First-principles data

## stannic chloride [#13]
PBE+D3(BJ) results
remark: doubtful
direction-averaged hole mass m_h (harmonic mean): 2.005 m0